DFT results

Q: What does DFT (PBEsol) give for a neutral Ge vacancy (site 3 of 3) in Ba2InGa3Ge4 (P-4m2) (30-atom cell)?
A: The N(E) within ~0.4 eV of EF is 0.378 states/eV per atom.